We ran CAM-B3LYP on monoclinic Cd5ZnSe3STe2 (space group Cm) and found that its ΔE_mix vs. Cm Cd5ZnSe4Te2 and Cm Cd5ZnS4Te2 is 1.217 meV/atom.